{"compound": "tetragonal Fe₂YSiP", "space_group": "I4mm", "system": "iron-site platinum, on 1 of 10 sublattice sites", "method": "HSE06", "remark": "doubtful: it includes the strain energy of another functional's geometry", "ΔE_sub [eV]": -2.24}
{"compound": "Zr4InGe", "space_group": "P4/mcc", "system": "neutral In-on-Zr antisite, 24-atom cell, from the pure elements", "method": "PBEsol", "ΔE_f [eV]": 0.88}
{"compound": "TiTa5Ni2", "space_group": "P-4m2", "method": "vdW-DF3-opt1", "D(E) averaged from about 0.4 eV below to about 0.4 eV above E_F [states/eV per atom]": 0.810}
{"compound": "(010)-oriented monoclinic IrCaO₄ surface", "space_group": "P2₁/c", "system": "5.1 Å thick film", "method": "PBEsol", "magnetic moment [Bohr magnetons per atom]": 0.16}
{"compound": "(100)-oriented orthorhombic Ge₂Te₂S surface", "space_group": "Cmc2₁", "system": "7.7 Å thick film", "method": "PBEsol", "average distance from each atom to its closest neighbor [Å]": 2.497, "film thickness measured between the outermost atomic centers [Å]": 6.379, "closest atom–atom distance [Å]": 2.271}
{"compound": "(100)-oriented orthorhombic Al₂CuPtRu₂ surface", "space_group": "Cmmm", "system": "8.3 Å thick film", "method": "HISS+SOC", "remark": "doubtful: it includes the strain energy of another functional's geometry", "surface energy γ [J m-2]": 2.40}
{"compound": "monoclinic ordered In₀.₂Al₀.₈As₀.₂P₀.₂Sb₀.₆", "space_group": "Cm", "method": "r²SCAN", "ΔH_mix relative to InAl₄As₂Sb₃ (Cm) and InAl₄P₂Sb₃ (Cm) [meV atom⁻¹]": 0.410}
{"compound": "Ti3PtSi4", "space_group": "Pm", "system": "neutral Ti vacancy (site 2 of 3), 32-atom cell", "method": "HSE06", "D(E) averaged from about 0.4 eV below to about 0.4 eV above E_F [states/eV per atom]": 0.392}
{"compound": "cubic perovskite TaKO₃", "system": "tantalum-site cobalt, on 1 of 8 sublattice sites", "method": "r²SCAN", "a [Å]": 3.979, "average distance from the dopant site to its 6 nearest neighbors [Å]": 1.946, "relative variation of the volume per atom [%]": -0.850}
{"compound": "orthorhombic MoTa₃AsP₃", "space_group": "Amm2", "system": "neutral missing tantalum atom (next to 2 As and 4 P), 24-atom supercell, referenced to the pure elements", "method": "r2SCAN+SOC", "remark": "doubtful: it includes the strain energy of another functional's geometry", "ΔE_f [eV]": 3.61}
{"compound": "Fe4Co", "space_group": "P-3m1", "method": "r²SCAN", "E_f [eV per atom]": 0.62}
{"compound": "orthorhombic AlZnMg₆", "space_group": "Cmmm", "method": "OFR2", "average volume per atom [Å^3/atom]": 19.7}
{"compound": "cubic FeTiBa₂O₆", "space_group": "Fm3̄m", "system": "neutral missing titanium atom, 40-atom supercell", "method": "HSE06", "D(E) averaged from about 0.4 eV below to about 0.4 eV above E_F [states/eV per atom]": 0.154, "spin polarisation near the Fermi level [%]": -30.37, "total spin moment per cell [Bohr magnetons]": 12.03, "max. atomic spin moment m_s [Bohr magnetons]": 2.991}
{"compound": "(001)-oriented monoclinic SnZrO₄ surface", "space_group": "C2/c", "system": "5.7 Å thick film", "method": "HISS", "calculated energy gap [eV]": 4.21}
{"compound": "Sc2SbSe", "space_group": "Pmmn", "system": "(001) surface, 6.9 Å film", "method": "r²SCAN", "surface energy γ [J m-2]": 1.01}
{"compound": "(110)-oriented tetragonal In₂Mg₄N surface", "space_group": "I4₁/amd", "system": "4.6 Å thick film", "method": "HSE06", "calculated energy gap [eV]": 0.00}
{"compound": "Cd5ZnSTe5", "space_group": "P3m1", "system": "neutral S-on-Te antisite (site 2 of 5), 36-atom cell", "method": "r²SCAN", "average outward relaxation of the first-neighbor shell around the defect [Å]": -0.233, "displacement d_max of the most displaced host atom [Å]": 0.247}
{"compound": "tetragonal Ni₈PdPtFe₂", "space_group": "P4/mmm", "method": "PBEsol", "D(E) averaged from about 0.4 eV below to about 0.4 eV above E_F [states/eV per atom]": 1.038, "spin polarisation near the Fermi level [%]": -44.58, "max. atomic spin moment m_s [Bohr magnetons]": 2.869}
{"compound": "Ti4CO3", "space_group": "Pm-3m", "method": "r²SCAN", "D(E) averaged from about 0.4 eV below to about 0.4 eV above E_F [states/eV per atom]": 0.567}
{"compound": "trigonal Pd₂Pt₇", "space_group": "P3̄1m", "method": "PET-OMat-S (machine-learned potential)", "incompressibility [GPa]": 227}
{"compound": "(112̄0)-oriented rhombohedral MoNbTi₂C₄ surface", "space_group": "R3̄m", "system": "7.7 Å thick film", "method": "r²SCAN", "surface energy γ [J m-2]": 3.30}
{"compound": "(110)-oriented tetragonal PdZrHfMg surface", "space_group": "P4mm", "system": "11.5 Å thick film", "method": "HISS", "calculated energy gap [eV]": 0.00}
{"compound": "(001)-oriented orthorhombic ZnO surface", "space_group": "Pnma", "system": "5.2 Å thick film", "method": "PET-OMAD-S (machine-learned potential)", "surface energy γ [J m-2]": 0.45}
{"compound": "BaSr3Sb2O", "space_group": "I4mm", "method": "BLYP+D3", "hole conductivity effective mass (directional harmonic mean) [mₑ]": 0.263}
{"compound": "AlY₃Se₂", "system": "(001)-cut slab, about 13 Å thick, orientation given in the ordered crystal's axes, with lanthanum in place of the outermost yttrium", "method": "HSE12s", "calculated energy gap [eV]": 0.00}
{"compound": "orthorhombic ZnGeO₃", "space_group": "Pnma", "system": "germanium-site magnesium, on 1 of 8 sublattice sites", "method": "LDA", "total spin moment per cell [Bohr magnetons]": 1.923, "max. atomic spin moment m_s [Bohr magnetons]": 0.144}
{"compound": "orthorhombic ordered CdSe₀.₅Te₀.₅", "space_group": "Pmn2₁", "method": "TPSS", "remark": "doubtful: it includes the strain energy of another functional's geometry", "E_f [eV per atom]": -0.49}
{"compound": "hexagonal Ru₂B₃", "space_group": "P6₃/mmc", "system": "ruthenium-site iron, on 1 of 16 sublattice sites", "method": "HSE06", "D(E) averaged from about 0.4 eV below to about 0.4 eV above E_F [states/eV per atom]": 0.156}
{"compound": "(100)-oriented monoclinic PtTe₅ surface", "space_group": "P2/m", "system": "20.4 Å thick film", "method": "SevenNet-l3i5 (machine-learned potential)", "surface energy γ [J m-2]": 0.08}
{"compound": "Zr3NiCu2Al3", "space_group": "P31m", "system": "neutral Cu interstitial, 27-atom cell, from the pure elements", "method": "PBEsol", "ΔE_f [eV]": 2.65}
{"compound": "NbS₃-I", "system": "niobium-site titanium (site 2 of 2), on 1 of 8 sublattice sites", "method": "r2SCAN+D3(BJ)", "a [Å]": 4.978, "b-axis lattice constant [Å]": 6.723, "cell length c [Å]": 9.091, "average distance from the dopant site to its 8 nearest neighbors [Å]": 2.539, "relative variation of the volume per atom [%]": -0.888}
{"compound": "triclinic Cu₁₁CaSi", "space_group": "P1̄", "system": "neutral missing copper atom (next to 8 Cu and 2 Si), 26-atom supercell", "method": "r²SCAN", "D(E) averaged from about 0.4 eV below to about 0.4 eV above E_F [states/eV per atom]": 0.321}